Calculated properties

InZnHf2 in I4/mmm, #139 by r2SCAN -> dNN(Hf–In) 3.01 Å, dNN(Hf–Zn) 3.01 Å